Simulation summary

| crystal | symmetry | case | theory | remark | result | measured |
|---|---|---|---|---|---|---|
| monoclinic Ti8C2N | C2/m | (0 0 1) surface, slab thickness = 9.0 Å | AM05 | - | calculated band gap 0.0 eV | - |
| AlGaSbAs | Cmmm | - | HSE06 | - | formation energy -0.3 eV per atom | - |
| MnFe2Si | Fm-3m | - | r2SCAN+rVV10 | - | density of states within about 0.4 eV of the Fermi level 0.724 states/eV per atom; spin polarisation near the Fermi level 93.54 %; largest spin moment on one atom 2.814 μB | - |
| tetragonal ordered Ge0.2Si0.8 | I41/a | - | r2SCAN | - | calculated widest gap near the Fermi level 0.758 eV; calculated gap between filled and empty levels 0.758 eV | Ge0.2Si0.8 (alloy, amorphous): optical gap 1.62 eV (film, hydrogenated (a-Si1-xGex:H), glow discharge) |
| tetragonal BaMgAgGe2 | I-4m2 | (1 0 0) surface, slab thickness = 4.5 Å | HSE06 | - | calculated band gap 0.0 eV | - |
| tetragonal SnHg3S4 | I-42m | - | SCAN | doubtful: it includes the strain energy of another functional's geometry | formation energy -0.1 eV per atom | - |
| GeTiTe3 | - | neutral antisite Te on the Ti sublattice (Te_{Ti}) in a sheet, 30-atom simulation cell | r2SCAN+D3(BJ) | - | work function 4.7 eV | - |
| WSnS2Se2 | Cm | sheet, 3 layers | r2SCAN+rVV10 | doubtful | work function 5.9 eV | - |